Computed values

1. Sn5SiGe6 (P3m1): MS-B86bl (remark: doubtful: it includes the strain energy of another functional's geometry) ΔE_f 0.08 eV atom⁻¹